Computed values

With r2SCAN+D4, we obtain for ordered In0.6Ga0.4P0.4As0.6 (#160) a calculated minimum direct band gap of 0.289 eV.
Calculations on Pd3Pt2NiSi3 (Pm) with DFT-LDA (remark: doubtful: it includes the strain energy of another functional's geometry) yield a heat of formation of -0.72 eV atom⁻¹.